Simulation summary

- amorphous WO3 with 4.1 OH/nm² (model of the native oxide on W), reaction Ru(EtCp)(NC4H4) → RuC11H13N(H)* (in which the surface's O-H bond parts, with what it took from the surface in brackets; Ru(EtCp)(NC4H4) = (ethylcyclopentadienyl)(pyrrolyl)ruthenium), 1.46 nm² cell, gas at 10 Pa: transition-state theory on optB88-vdW//r2SCAN+rVV10 (remark: r2SCAN+rVV10 missed its lab check on sticking probabilities; no saddle was found; one patch of a glass that a learned potential made; the product can fall back, so it assumes a further step that takes 1 s) log10 of the site-normalized net reaction rate in s⁻¹ at 150 °C, with competing channels neglected 4.1, log10 of the site-normalized net reaction rate in s⁻¹ at 250 °C, with competing channels neglected 1.1, log10 of the site-normalized net reaction rate in s⁻¹ at 350 °C, with competing channels neglected -1.5, log10 of the site-normalized net reaction rate in s⁻¹ at 450 °C, with competing channels neglected -3.3
- interstitial O in a stack of amorphous Al2O3 sandwiched between TiN(001) electrodes, 7.4 Å from the electrode's outer plane at interface 1, in the amorphous Al2O3, 8.6×10¹³ per cm²: LAK (remark: one site in one model; includes another atom's leaving its site; includes a wider rearrangement of the stack; a lone defect's would differ; only one void was searched; not checked against measurements) defect formation energy at the electrode Fermi level, referenced to O2 molecules -5.78 eV
- the gas-phase dissociative electron attachment e⁻ + C6H5I → Ph + I⁻, parent molecule: iodobenzene: r2SCAN-D4//ωB97X-D3(BJ) (remark: not checked against measurements) minimum energy thermochemically required for the reaction at 0 K -0.29 eV
- one additional F atom incorporated in an amorphous Ti35Al15N50 matrix, in one cell, at the highest saddle of the easiest endless path, with nearby atoms Al 1.82, Ti 2.06, Ti 2.26, Ti 2.30, Ti 2.49, Ti 2.60 Å away, without zero-point energy: r2SCAN meta-GGA (remark: not checked against measurements; for H in metallic glasses such barriers are mostly above the measured ones; a learned potential made the glass) permeability activation energy E_Φ per atom referenced to F2(g) -1.99 eV, diffusion activation energy E_D 3.13 eV
- the reaction Ru(PF3)* → Ru* + PF3* on Ru(0001) precovered with 5.9 P per nm², 1.02 nm² cell: harmonic transition-state theory on r2SCAN+rVV10//rev-vdW-DF2 (remark: the same calculation in rev-vdW-DF2 missed its lab check on clean surfaces' barriers; the surface itself rearranges; an adsorbed state may be short-lived; the barrier may be too low, as DFT didn't follow the whole path) base-10 logarithm of the per-site reverse rate constant in s⁻¹ at 300 °C and unit coverages 1.2
- (OH + H)/Si(100)-(2×1) (one pair per dimer, all OH on one side of the row, then OH → F at 1.7 nm⁻²), recoil ejection of F from the surface, kick along the outward normal to the F atom, which has 1 F-Si bond to the surface and lies 0.66 Å below the highest atom, 1.18 nm² cell at 0 K: r2SCAN meta-GGA (remark: Bader's method divides the host's own bonds unreliably) average QTAIM charge of the Si atoms directly bonded to it before the impulse 0.75 e
- electron-impact fragmentation of free [GaF3]2 into the GaF3⁺ cation and the GaF3⁻ anion: PBE0-D3(BJ)//ωB97X-D3(BJ) (remark: not checked against measurements) minimum energy thermochemically required for the reaction at 0 K 13.46 eV
- AlN(0001) with 0.75 ML NH2 and 0.25 ML NH3 together capping every top Al atom, C atom (in C2H3O2, which has no bond to the surface; bonded to 3 H and C) of reacted acetic acid (split into C2H3O2 (with no bond to the surface) and H (on N)), coverage 1.00 per nm²: HSE06 ΔSCF on r2SCAN+rVV10 geometries (remark: not checked against measurements; the slab has an unscreened polarization field; other products may be lower) chemical shift ΔE_b of the carbon 1s binding energy relative to carbon bonded to 3 hydrogen atoms and to carbon in AcOH vapour -2.83 eV
- disilicon dinitride oxide in Cmc21, V_O–N_O center, charge -1: r2SCAN meta-GGA (remark: such values missed their lab check; the frozen core may make Si's shifts 10 to 20% too large) initial-state chemical shift of the Si 2p binding energy with respect to the defect-free host, averaged over 2 atoms located 1.8 Å from the center of the defect -0.61 eV, initial-state chemical shift of the Si 2p binding energy with respect to the defect-free host, averaged over 2 atoms located 2.3 Å from the center of the defect -1.77 eV, Si 2p E_B(defective) − E_B(pristine) in the initial-state picture for an atom 3.7 Å from the defect centre -0.54 eV
- product-side complex on the gas-phase ligand-exchange pathway from Ta(CH3)3Cl2 + AlH3 to TaH(CH3)3Cl + AlH2Cl, singlet: r2SCAN-D4//ωB97X-D3(BJ) (remark: not checked against measurements) enthalpy change from the free reactants at 298 K -113.1 kJ mol⁻¹
- reaction Ir(EtCp)(cod)* + H* → Ir(cod)* + EtCpH* on Al/Ir-terminated IrAl(110), EtCpH: 1-ethylcyclopentadiene, cod: 1,5-cyclooctadiene: rev-vdW-DF2 (remark: this method puts whole depositions too far uphill) reaction energy for separately adsorbed reactants and products -2.03 eV
- substrate-free film of 4 cation layers cut parallel to (0001) from a wurtzite-type ZnO crystal (P63mc), 2×2 cell, with 2 × (F⁻ added on the positive face and H⁺ added on the negative face) per 36 Å² cell: r2SCAN+rVV10 (remark: not checked against measurements) ⟨d_M–O⟩ for μ_3-O at the negative polar surface 1.89 Å, mean atoms-in-molecules (AIM) charge per O atom bonded to 3 cations at the negative (P−) polar face -1.25 e, mean length of the bonds from OH to its 3 coordinating metal ions at the negative polar termination 2.05 Å, average Bader charge q_B of OH bridging 3 cations on the negatively polarised face -0.65 e
- Hf0.5Zr0.5O2/SiO2/Si(001), Si atom (bonded to 4 O at 1.62 to 1.64 Å; 1.8 Å into the amorphous SiO2 from the Si/SiO2 interface at the channel's upper face) in a stack: r2SCAN ΔSCF on HSE06 geometries (remark: atoms' shifts narrowly missed their lab check; one small model of the interface; the frozen core made Si's shifts 12% too large in test molecules; includes this model's interface dipole) silicon 2p binding energy minus its average over the interior of the Si layer 3.79 eV
- D022 NbPd3 in I4/mmm, r2SCAN structure: LAK ρλ along the a axis at constant λ 11.3 ×10⁻¹⁶ Ω m², resistivity–mean free path product for transport along c, constant-λ approximation 20.6 ×10⁻¹⁶ Ω m², resistivity-mean free path product ρλ in the constant-λ approximation (from the orientationally averaged conductivity) 13.3 ×10⁻¹⁶ Ω m²
- gas-phase reaction NbMe5 + H2O → NbMe4(OH) + CH4: PBE0-D3(BJ) magnitude of the imaginary frequency at the transition state 1118 cm-1, TS O-H bond distance (cleaving bond) 1.182 Å, TS Nb-C bond distance (cleaving bond) 2.441 Å, C-H distance of the forming bond at the TS 1.422 Å, Nb-O distance of the forming bond at the TS 2.183 Å
- the gas-phase reaction SnHMe3 → SnHMe2 + Me: ωB97M(2)//PBE0-D3(BJ) bond dissociation energy at 298 K (as an enthalpy) 297.4 kJ mol⁻¹
- titanium disilicide in Fddd, freestanding 0.64 nm (001) film, with a the shortest axis and c the longest, 3 atomic layers, with 5.1 Cl atoms/nm² adsorbed in an ordered layer on the top face: r2SCAN meta-GGA (remark: this method missed its lab check on elements' work functions) (Φ_top + Φ_bottom)/2 4.78 eV
- elementary step SiHCl3* → SiCl3* + H* on NiSi(111) (Ni/Si termination, Si precoverage 2.6 nm⁻²), 1.16 nm² cell: harmonic transition-state theory on rev-vdW-DF2 (remark: this method missed its lab check on clean surfaces' barriers; may be too fast, as any rise to the separated fragments isn't counted) log10 k_fwd (s⁻¹) at 200 °C 7.6, log10 k_fwd (s⁻¹) at 300 °C 8.3, log10 k_fwd (s⁻¹) at 400 °C 8.8, base-10 logarithm of the reactive sticking coefficient at 300 °C -4.5
- amorphous InGaZnO4 of low density (5.24 g/cm³), Ga atom (neighbours O at 1.86, 1.89 and 1.91 Å; H at 1.63 Å; nearest metal Zn at 2.69 Å; 1.63 Å from the defect) at an O vacancy holding one H (charge -1; as H on metal; the missing O was bonded to 1 In, 1 Ga and 1 Zn; nearest metals In at 1.5 Å, Ga at 1.7 Å, Zn at 1.9 Å, Zn at 3.4 Å and Zn at 3.4 Å): r2SCAN meta-GGA (remark: not checked against measurements; a learned potential made the glass; metals trap two of the electrons, and in HSE06 such forms are almost never as stable as charge +1; without the cell's charged background, about 0.2 eV higher per unit of positive charge; with the core hole its sign may differ) initial-state ΔBE(Ga 1s) vs. the Ga mean in the defect-free film 0.39 eV, initial-state gallium 1s core-electron binding energy minus that of the same atom without the defect 0.55 eV
- the reaction (Cp)* → cyclo[CCHCHCHCH]* + H* on Al-terminated Al3Ta(110): rev-vdW-DF2 stretched C-H bond length in the TS geometry (bond breaking) 1.59 Å, absolute value of the transition-state imaginary frequency, frozen slab 871 cm-1, Bader charge on the adsorbate in the transition state (net) -1.88 e, ZPE difference between transition state and initial state -0.20 eV
- an isolated pair of neutral Rb atoms, lowest electronic state found, relative to the separate atoms: scalar-relativistic MP2 (remark: not checked against measurements) interaction energy at a separation of 3.5 Å -0.189 eV
- β-Si3N4 in P63/m, O on N's site next to a vacancy of N, charge -1, spin 1/2, on the N site with 3 Si at a mean 1.73 Å and the N site with 3 Si at a mean 1.74 Å, about Cs symmetry, nucleus: N with 3 Si at 1.72 to 1.74 Å, 3.77 Å from the atom with the most spin, mean of 2 alike: r2SCAN on HSE06 geometries ¹⁴N quadrupole coupling constant e²qQ/h -2.26 MHz, Voronoi atomic spin population ρ 0.016 electrons
- carbon in Fd-3m, Cu_C, neutral, 3 unpaired electrons, 1e20 defects/cm³: r2SCAN + T-matrix and Boltzmann transport (remark: this method missed its lab check; leaves out scattering by the defect's spin or reorientation) mean inverse phonon lifetime at 4 THz from the defect mass difference alone 1.0 ns⁻¹, mean inverse phonon lifetime at 6 THz from the defect mass difference alone 8.2 ns⁻¹, mean inverse phonon lifetime at 8 THz from the defect mass difference alone 61 ns⁻¹, mean inverse phonon lifetime at 12 THz from the defect mass difference alone 310 ns⁻¹, mean inverse phonon lifetime at 16 THz from the defect mass difference alone 81 ns⁻¹, mean inverse phonon lifetime at 24 THz from the defect mass difference alone 75 ns⁻¹
- aqueous speciation reaction [Zr(OH)4(H2O)2] + NH2OH = [Zr(NH2O)(OH)3(H2O)2] + H2O, ligand, in any protonation state: hydroxylamine: ωB97M-V/C-PCM//B3LYP-D4 with no outer waters (remark: not checked against measurements, and ωB97M-V/SMD's mean absolute error on binding constants is 8.1 log units) log K at 25 °C 0.8
- bare TiN(100) slab, reaction Ru(dmbd)(CO)3 → Ru(CO)3* + dmbd* (Ru(dmbd)(CO)3 = tricarbonyl(2,3-dimethylbutadiene)ruthenium), 1.16 nm² cell, gas at 10 Pa: transition-state theory on rev-vdW-DF2//r2SCAN+rVV10 (remark: this method missed its lab check on sticking probabilities; from a constrained structure, not a true saddle; with estimated vibrations) Arrhenius parameter E_a for the rate constant from the adsorbed state at 250 °C 0.76 eV, log10 k_fwd (k_fwd in s⁻¹, adsorbed reactant) at 250 °C 5.8, common logarithm of the rate coefficient for the reverse process (per second) at 250 °C -5.0, log10 of the reaction probability at 250 °C -2.9
- gas-phase dissociation IrCp(CO)(SMe2)⁺ → IrCp(SMe2) + CO⁺: ωB97M-V//ωB97X-D3(BJ) (remark: not checked against measurements; a ground state's spin is unsure) dissociation energy D_0 10.80 eV
- the gas-phase dissociative electron attachment e⁻ + ZrCpF → ZrF⁻ + Cp: PBE0-D3(BJ)//ωB97X-D3(BJ) (remark: not checked against measurements) minimum energy thermochemically required for the reaction at 0 K 3.87 eV
- clean (110) facet of Mo, MoO2Cl2 adsorbed on a full inhibitor layer of benzenethiol (bound by PhSH → C6H5* + S* + ½ H2; 2.0 per nm²), 1.54 nm² cell: optB88-vdW//r2SCAN+rVV10 (remark: not checked against measurements) adsorption energy for molecular (undissociated) adsorption, negative if favourable -1.95 eV
- Pca2_1 Hf0.5Zr0.5O2 (111) slab in vacuum (2 cation layers), polar axis c, Hf and Zr in alternate planes, bare: r2SCAN+rVV10 (remark: not checked against measurements) mean Bader charge of the cations in cation layer 1 from the face the polarization points toward 2.64 e, mean Bader charge of the cations in cation layer 2 from the face the polarization points toward 2.64 e
- W(110) surface carrying 14.2 adsorbed fluorine atoms per nm², with no termination before adsorption, 0.85 nm² cell: r2SCAN+rVV10 (remark: from a provisional projection) mean ICOHP for F-W pairs where the added F binds to 2 W -3.05 eV, ICOBI_avg (F–W) for added F with 2 F–W bonds 0.32
- bixbyite diindium trioxide in Ia-3, H_i–F_i center, in its lowest form at each charge: HSE06 hybrid DFT (remark: not checked against measurements) formation energy relative to the unstrained crystal at -1.5% hydrostatic volume strain, defect charge 0 163 meV, formation energy relative to the unstrained crystal at +1.5% hydrostatic volume strain, defect charge 0 -158 meV, change in defect formation energy at -2% biaxial strain in the (001) plane, most favorable orientation, charge state 0 210 meV, change in defect formation energy at +2% biaxial strain in the (001) plane, most favorable orientation, charge state 0 -238 meV, formation energy at -1% strain under [110] uniaxial stress relative to the unstrained crystal, charge state 0, energetically most favourable orientation 0 meV, formation energy at +1% strain under [110] uniaxial stress relative to the unstrained crystal, charge state 0, energetically most favourable orientation -82 meV
- antipolar orthorhombic ZrO2 (Pbca) with 6.25% of the cations replaced by Y and 3.12% of the anions by F, stress-free, one quasi-random Zr30Y2O62F2 cell: r2SCAN meta-GGA (remark: not checked against measurements) calculated band-gap energy (counting any defect levels) 4.32 eV